First-principles data

Within PET-MAD-S 1.6 (machine-learned potential), a neutral Ge vacancy (4-fold site) in SnSi4C3Ge2 in P3m1 (30-atom cell, from the pure elements) is found to have a ΔEf of 0.58 eV.